Simulation summary

At the WC level, the (110) surface of TiAg (space group P4/nmm) (8.0 Å film) shows a density of electronic states g(E) within roughly 0.2 eV on either side of the Fermi level of 1.131 states/eV per atom.
At the optB86b-vdW level, Mo3ReTe8 (space group Pmm2) shows a density of electronic states g(E) within roughly 0.4 eV on either side of the Fermi level of 0.239 states/eV per atom.
According to optB88-vdW, a nanosheet of monoclinic ZrSnSe4 (space group #10) (2L) has a work function Φ of 6.23 eV.
At the DFT (PBEsol) level, the (11-20) surface of CuInO2 (space group P3m1) (6.9 Å film) shows a surface energy σ of 0.66 J/m².
According to DFT (PBE), a substitutional Sb impurity at the S site (Sb_S) in trigonal Mg3SSe2 (space group #156) (1/4 substitution) has a lattice parameter a of 4.204 Å, a c of 10.39 Å, a mean dopant–neighbour distance over the 4 closest atoms of 2.787 Å and a relative change in mean atomic volume of 3.727 %.
At the DFT-LDA level, orthorhombic YSc2AlN4 (space group #47) shows a lattice parameter a of 3.113 Å, a lattice constant b of 4.559 Å, a c of 6.248 Å, a density ρ of 4.903 g/cm³, an average nearest-neighbor distance of 2.157 Å and an average distance between Al and its 6 nearest neighbours of 2.148 Å.
At the PBE+D3(BJ) level, rhombohedral SbAsI6 (space group #146) shows a formation energy of -0.59 eV/atom.
At the MACE-MPA-0 (machine-learned potential) level, a neutral Te-on-Nb antisite in Nb3Te4 (space group P63/m) (28-atom cell, Nb-rich) shows an E_form of 3.16 eV.
According to DFT (PBEsol), a hexagonal YGa2(11-20) slab (space group #191) (8.5 Å thick layer) has a work function Φ of 4.17 eV.
According to DFT (PBEsol), the (110) surface of NiSi2 (space group Fm-3m) (11.5 Å film) has a density of electronic states g(E) within roughly 0.2 eV on either side of the Fermi level of 0.262 states/eV per atom.
At the SCAN level, a neutral Cr-on-Mn antisite in MnCr2S4 (space group I41/amd) (28-atom cell) shows a maximum spin magnetic moment on a single atom of 4.143 μB.
At the PET-OMat-S (machine-learned potential) level, CoNiGeSi (space group P21) shows a formation energy of -0.33 eV/atom.